| formula | space group | method | result |
|---|---|---|---|
| Zn2ZrTiO6 | C2/m, No. 12 | GGA-PBE | mean distance from Zr to its 6 nearest neighbours 2.106 Å; mean distance from Ti to its 6 nearest neighbours 2.006 Å |
| Zr4Nb2C3N3 | Pm | GGA-PBEsol | mean distance from Zr to its 6 nearest neighbours 2.285 Å |
| HfZr2TiO8 | P-1, No. 2 | GGA-PBEsol | mean distance from Zr to its 6 nearest neighbours 2.092 Å |
| HfZrTi2O8 | Pmmm, No. 47 | r²SCAN | mean distance from Zr to its 6 nearest neighbours 2.066 Å |
| Ca4Hf3ZrTe12 | P-1, No. 2 | GGA-PBEsol | mean distance from Zr to its 6 nearest neighbours 2.868 Å |